{"compound": "Fe7Co", "space_group": "Fmmm", "system": "Au substituting for Co, 1 in 4", "method": "r²SCAN", "remark": "doubtful: it relaxed to a cell whose proportions differ from the given one's by over 8%", "ΔE_sub [eV]": 0.50}
{"compound": "Hf6RuIn2", "space_group": "P-62m", "system": "gallium incorporated on the indium sublattice, 1 of 6 replaced", "method": "MACE-MPA-0 (machine-learned potential)", "ΔE_sub [eV]": -0.69}
{"compound": "Al6P5Sb", "space_group": "P3m1", "system": "S substituting for P (site 5 of 5), 1 in 15", "method": "GGA-PBEsol", "ΔE_sub [eV]": 0.25}
{"compound": "wurtzite-derived Zn2PN3", "system": "platinum incorporated on the zinc sublattice, 1 of 12 replaced", "method": "r²SCAN", "ΔE_sub [eV]": 4.26}
{"compound": "φ-AgIn2", "space_group": "I4/mcm", "system": "Co substituting for In, 1 in 16", "method": "r²SCAN", "ΔE_sub [eV]": 1.62}
{"compound": "W2P3", "space_group": "C2/m", "system": "sulfur incorporated on the phosphorus sublattice (site 1 of 3), 1 of 18 replaced", "method": "GGA-PBEsol", "ΔE_sub [eV]": -0.32}
{"compound": "Ca4Cu", "space_group": "Pm-3m", "system": "gold incorporated on the copper sublattice, 1 of 8 replaced", "method": "GGA-PBEsol", "ΔE_sub [eV]": -1.55}
{"compound": "YIr4B4", "space_group": "P4_2/n", "system": "oxygen incorporated on the boron sublattice, 1 of 16 replaced", "method": "r²SCAN", "ΔE_sub [eV]": -0.61}
{"compound": "Ti2CoGa", "space_group": "P4/mmm", "system": "palladium incorporated on the cobalt sublattice, 1 of 8 replaced", "method": "GGA-PBEsol", "ΔE_sub [eV]": -0.18}
{"compound": "SrTiPt2Al", "space_group": "I-4m2", "system": "germanium incorporated on the aluminum sublattice, 1 of 5 replaced", "method": "r2SCAN+SOC", "ΔE_sub [eV]": 0.53}
{"compound": "HfTiSe2Te2", "space_group": "P3m1", "system": "arsenic incorporated on the tellurium sublattice (site 1 of 4), 1 of 12 replaced", "method": "r2SCAN+D3(BJ)-ATM", "ΔE_sub [eV]": 0.66}
{"compound": "K2NiF4-type K2ZnF4", "system": "sulfur incorporated on the fluorine sublattice (6-fold site), 1 of 20 replaced", "method": "r2SCAN+D3(BJ)-ATM", "ΔE_sub [eV]": 5.87}
{"compound": "SrLaRh2N2", "space_group": "P-4m2", "system": "carbon incorporated on the nitrogen sublattice, 1 of 8 replaced", "method": "mBEEF", "remark": "doubtful: it includes the strain energy of another functional's geometry", "ΔE_sub [eV]": 1.31}
{"compound": "TiSi4C5", "space_group": "Cm", "system": "P substituting for Si (site 4 of 4), 1 in 12", "method": "rev-vdW-DF2", "remark": "doubtful: it includes the strain energy of another functional's geometry", "ΔE_sub [eV]": 1.08}
{"compound": "Ba8Bi5Te", "space_group": "I-4", "system": "antimony incorporated on the bismuth sublattice (site 2 of 2), 1 of 10 replaced", "method": "HSE", "remark": "doubtful: it includes the strain energy of another functional's geometry", "ΔE_sub [eV]": -0.26}
{"compound": "Sc2InAlC", "space_group": "P4/mmm", "system": "Cd substituting for In, 1 in 6", "method": "r2SCAN+SOC", "remark": "doubtful: it includes the strain energy of another functional's geometry", "ΔE_sub [eV]": 0.61}
{"compound": "gamma-Nb4N3", "system": "chromium incorporated on the niobium sublattice (5-fold site), 1 of 20 replaced", "method": "r²SCAN", "ΔE_sub [eV]": 1.16}
{"compound": "MgLaIr2Ge2", "space_group": "P-3m1", "system": "zirconium incorporated on the lanthanum sublattice, 1 of 6 replaced", "method": "HSE", "remark": "doubtful", "ΔE_sub [eV]": 3.71}
{"compound": "Al6As5Sb", "space_group": "P-4m2", "system": "Sn substituting for Al (site 3 of 3), 1 in 12", "method": "MS-PBEl", "remark": "doubtful: it includes the strain energy of another functional's geometry", "ΔE_sub [eV]": 1.62}
{"compound": "Mg2CuAl", "space_group": "P4mm", "system": "zinc incorporated on the magnesium sublattice (next to 1 Al, 4 Cu and 8 Mg), 1 of 16 replaced", "method": "rMS-RPBEl", "remark": "doubtful: it includes the strain energy of another functional's geometry", "ΔE_sub [eV]": 0.04}
{"compound": "Sr3CaAl8", "space_group": "Cm", "system": "Eu substituting for Sr (next to 12 Al, 1 Ca and 3 Sr), 1 in 9", "method": "PET-OMat-S (machine-learned potential)", "ΔE_sub [eV]": -0.46}
{"compound": "Y5Sb3", "space_group": "P6_3/mcm", "system": "lanthanum incorporated on the yttrium sublattice (15-fold site), 1 of 20 replaced", "method": "GGA-PBEsol", "ΔE_sub [eV]": 0.13}
{"compound": "Tl3TeO3F3", "space_group": "R3", "system": "cadmium incorporated on the thallium sublattice (next to 3 F and 3 O), 1 of 9 replaced", "method": "DFT-LDA", "remark": "doubtful: it includes the strain energy of another functional's geometry", "ΔE_sub [eV]": -0.07}
{"compound": "CdZn3S2Se2", "space_group": "Cm", "system": "copper incorporated on the cadmium sublattice, 1 of 4 replaced", "method": "r²SCAN", "ΔE_sub [eV]": 1.58}